Calculated properties

Task: estimate the OFR2 result for a neutral Pd-on-In antisite in PdCu4In (F-43m) (24-atom cell, from the pure elements) (remark: doubtful: it includes the strain energy of another functional's geometry).
Answer: E_form 0.40 eV

Q: What does r2SCAN+D3(BJ) give for a neutral sulfur antisite on the tin site (site 2 of 2) in trigonal Hf3Sn2S3Se7 (P3m1) (45-atom cell, from the pure elements)?
A: The E_form is 2.43 eV.

Q: What does r2SCAN+D4 give for a neutral vacancy on the barium sublattice in orthorhombic barium zinc oxide (Cmcm) (32-atom cell, from the pure elements)?
A: The E_form is 7.82 eV.

Q: What does HSE06 give for a neutral Sr vacancy in SrRu2SiP (I4mm) (25-atom cell, from the pure elements) (remark: doubtful: it includes the strain energy of another functional's geometry)?
A: The E_form is 4.00 eV.

Q: What does PET-OMat-S (machine-learned potential) give for a neutral tellurium antisite on the lead site (next to 5 Se and 1 Te) in triclinic Pb5CdSe3Te3 (P1) (24-atom cell, from the pure elements)?
A: The E_form is 1.48 eV.

Task: estimate the PBEsol result for a neutral vacancy on the zinc sublattice (next to 4 Pd and 4 Zn) in cubic HfPdZn2 (F-43m) (32-atom cell, from the pure elements).
Answer: E_form 2.31 eV

Task: estimate the HSE06 result for a neutral copper self-interstitial in cubic CuMn5S8 (F-43m) (28-atom cell, from the pure elements) (remark: doubtful: it includes the strain energy of another functional's geometry).
Answer: E_form 1.18 eV

Q: What does rVV10 give for neutral copper at an interstitial site in monoclinic HfTiSe3Te (P21/m) (24-atom cell, from the pure elements)?
A: The E_form is 0.39 eV.

Task: estimate the optB86b-vdW result for a neutral Si vacancy (site 3 of 6) in SiSn (Pmm2) (24-atom cell, Si-rich) (remark: doubtful: it includes the strain energy of another functional's geometry).
Answer: E_form 0.29 eV

Task: estimate the r²SCAN result for a neutral vacancy on the sulfur sublattice (site 3 of 6) in trigonal MgCdZn4S6 (P3m1) (36-atom cell, from the pure elements).
Answer: E_form 4.19 eV

Q: What does r²SCAN give for a neutral vacancy on the oxygen sublattice (5-fold site) in rhombohedral BaO2F (R3m) (32-atom cell, from the pure elements)?
A: The E_form is 0.95 eV.

Q: What does BLYP give for a neutral vacancy on the oxygen sublattice (site 1 of 3) in monoclinic SrHfP2O8 (C2/m) (36-atom cell, from the pure elements) (remark: doubtful: it includes the strain energy of another functional's geometry)?
A: The E_form is 4.21 eV.

Task: estimate the HSE06 result for a neutral aluminum self-interstitial in monoclinic Li5AlS4 (P21/m) (40-atom cell, from the pure elements) (remark: doubtful: it includes the strain energy of another functional's geometry).
Answer: E_form 4.71 eV

Task: estimate the optB88-vdW result for a neutral S vacancy (site 1 of 4) in KYGeS4 (P21) (28-atom cell, from the pure elements) (remark: doubtful: it includes the strain energy of another functional's geometry).
Answer: E_form 1.88 eV

Q: What does r²SCAN give for a neutral tin self-interstitial in rhombohedral HfSn3S7Se (R3m) (24-atom cell, from the pure elements)?
A: The E_form is 0.11 eV.

Q: What does vdW-DF2 give for a neutral vacancy on the hydrogen sublattice in a sheet of YHBrI (36-atom cell, from the pure elements) (remark: doubtful: it includes the strain energy of another functional's geometry)?
A: The E_form is 1.13 eV.

Q: What does PET-OMat-S (machine-learned potential) give for a neutral vacancy on the tin sublattice (site 1 of 6) in monoclinic Sn6GeSi9 (Cm) (48-atom cell, from the pure elements) (remark: doubtful: a label or description may not fit the structure that was computed)?
A: The E_form is 2.12 eV.

Task: estimate the r2SCAN+rVV10 result for a neutral iridium self-interstitial in rhombohedral Mg2IrInO6 (R3) (40-atom cell, from the pure elements) (remark: not the ground state; doubtful: it includes the strain energy of another functional's geometry).
Answer: E_form 1.53 eV

Task: estimate the r²SCAN result for a neutral N vacancy (next to 3 Sc and 3 Ti) in Sc3Ti5N8 (R-3m) (32-atom cell, from the pure elements).
Answer: E_form 3.96 eV

Task: estimate the PET-OMat-S (machine-learned potential) result for a neutral C interstitial in Zr4NiGe (I422) (24-atom cell, from the pure elements).
Answer: E_form -0.46 eV

Task: estimate the HSE06+D3(BJ) result for a neutral vacancy on the tantalum sublattice in monoclinic HfTa2SnSe8 (P2/m) (36-atom cell, from the pure elements) (remark: doubtful: it includes the strain energy of another functional's geometry).
Answer: E_form 4.08 eV

Task: estimate the PBEsol result for a neutral zinc antisite on the selenium site (site 3 of 3) in triclinic ZnAl2Se3Te (P1) (35-atom cell, from the pure elements).
Answer: E_form 3.45 eV

Q: What does MACE-MPA-0 (machine-learned potential) give for a neutral Si-on-Pd antisite (11-fold site) in BaPd6Si4 (P-6m2) (33-atom cell, from the pure elements)?
A: The E_form is 2.14 eV.

Task: estimate the PBEsol result for a neutral N interstitial in HfTa5W6 (C2/m) (24-atom cell, from the pure elements).
Answer: E_form -2.17 eV